formula  symmetry  system  method  remark  result
trigonal HfZrSn2Se8  #156  Pb-on-Sn substitution (site 1 of 2), substitution level 1/6  r²SCAN+D3(BJ)  -  substitutional energy 1.04 eV
La2Cu2O5  C2/m  -  WC  -  density of states N(E) averaged over approximately E_F ± 0.4 eV 0.234 states/eV per atom
L12 TiIr3  Pm-3m  (111) surface, 8.9 Å film  r²SCAN+rVV10  -  work function 5.13 eV
monoclinic BaFe2F8  #5  O-on-F substitution (site 2 of 4), substitution level 1/24  DFT-PBEsol  -  total magnetic moment per cell 1 μ_B; max. atomic spin moment m_s 3.931 μ_B
ZrNiInSe3  Cmcm  neutral Ni vacancy, 36-atom cell  DFT-PBEsol  -  density of states N(E) averaged over approximately E_F ± 0.4 eV 0.489 states/eV per atom
hexagonal La2RhSi3  #191  neutral interstitial Si, 24-site supercell  DFT-PBEsol  -  density of states N(E) averaged over approximately E_F ± 0.4 eV 0.398 states/eV per atom
tetragonal Ir3Si  #140  Ta-on-Ir substitution (13-fold site), substitution level 1/24  DFT-r2SCAN  -  substitutional energy -1.19 eV
ZrTiN2  C2  W substituting for Ti (site 2 of 3), 1 in 8  DFT-PBEsol  -  density of states N(E) averaged over approximately E_F ± 0.4 eV 0.385 states/eV per atom
tetragonal MgLa2YO  #123  neutral Mg vacancy, 40-site supercell  TM  -  density of states N(E) averaged over approximately E_F ± 0.4 eV 0.897 states/eV per atom
tetragonal ZrTi3PdAu  #139  -  DFT-HSE06  doubtful: it relaxed to a cell whose proportions differ from the given one's by over 8%  calculated energy band gap 0.00 eV
cubic Cu4SnSb  #216  Mg-on-Sn substitution, substitution level 1/4  DFT-PBEsol  -  substitutional energy -1.05 eV
Mo5Se8Te2  -  nanosheet  DFT (LDA)  -  electron affinity 3.97 eV
filled skutterudite Co4SnSb12  -  Fe-on-Co substitution, substitution level 1/8  DFT-r2SCAN  doubtful: the cells may differ in a second way, such as a distortion that only some of them made, so their differences needn't come from the stated change  density of states N(E) averaged over approximately E_F ± 0.4 eV 0.323 states/eV per atom
trigonal InAlAsSb  #156  neutral In antisite on the As site, 36-site supercell  DFT-r2SCAN  -  mean outward relaxation of the nearest neighbours around the defect 0.129 angstrom; maximum host-atom displacement 0.272 angstrom
monoclinic Cd2SnBr6  #12  Al-on-Cd substitution, substitution level 1/8  HSE06+D3(BJ)  doubtful: a missing or small moment may come from starting with too little spin, or none  calculated widest band gap in the vicinity of the Fermi level 1.787 eV; calculated ε(lowest unoccupied) − ε(highest occupied) 0.000 eV
orthorhombic Sr2CdO3  #44  neutral Sr antisite on the Cd site, 30-atom host supercell, chemical potentials taken from the elemental phases  DFT-r2SCAN  -  E_f -3.53 eV
orthorhombic MgCd2S3  #36  (100) surface plane, 18.4 Å thin film  DFT-HSE06  -  average distance from each atom to its closest neighbor 2.467 angstrom; separation of the film's two opposite outermost atomic planes 16.58 angstrom; shortest interatomic distance 2.421 angstrom
monoclinic LaHS2  #11  (100) surface plane, 15.6 Å thin film  BLYP  -  ionisation energy 5.42 eV
rhombohedral Sc3Ag3InSe8  #166  neutral In antisite on the Sc site, 30-atom host supercell, chemical potentials taken from the elemental phases  DFT-r2SCAN  -  E_f 3.19 eV
tetragonal Rb2NiCl5  #107  Ba-on-Rb substitution, substitution level 1/8  DFT-r2SCAN  -  total magnetic moment per cell 5 μ_B; max. atomic spin moment m_s 1.281 μ_B
rock-salt CdO  -  (001) surface plane, 21.2 Å thin film  DFT-HSE06  doubtful: this k-mesh is coarse for a metal  ionisation energy 5.53 eV
TlPO3  P21/c  (001) surface, 18.1 Å film  DFT-HSE06  -  calculated E_g (direct) 5.293 eV
monoclinic HgSbTeI  #8  -  DFT-HSE06  -  cell volume per atom 37.0 Å³/atom
rhombohedral NpO2F2  #166  -  rev-vdW-DF2  -  net magnetization 0.20 μB per atom
orthorhombic In2AlAs3  #44  (010) surface plane, 18.9 Å thin film  DFT-PBEsol  -  surface energy γ 0.56 J/m^2
orthorhombic Ta2W  #63  -  DFT-PBEsol  -  density of states N(E) averaged over approximately E_F ± 0.2 eV 0.842 states/eV per atom
tetragonal La2Au4GaSi3  #115  neutral Au vacancy (site 3 of 3), 30-atom host supercell, chemical potentials taken from the elemental phases  TM  doubtful: it includes the strain energy of another functional's geometry  E_f 1.72 eV
tetragonal Ta3Au2  #139  -  WC  doubtful: it includes the strain energy of another functional's geometry  ΔH_f -0.17 eV atom⁻¹
orthorhombic Ba2CuGe3  #69  neutral Ge vacancy (site 2 of 2), 24-site supercell  DFT-r2SCAN  -  density of states N(E) averaged over approximately E_F ± 0.4 eV 0.390 states/eV per atom
rhombohedral Mg2BeCdS4  #160  neutral Be vacancy (site 1 of 2), 64-site supercell  DFT-r2SCAN  -  total magnetic moment per cell 2 μ_B; max. atomic spin moment m_s 0.372 μ_B
orthorhombic ScPtGe  #62  Au-on-Pt substitution, substitution level 1/8  DFT-HSE06  -  substitutional energy 1.41 eV
SrCo2PAs  I4mm  -  DFT-r2SCAN  -  net magnetization 0.19 μB per atom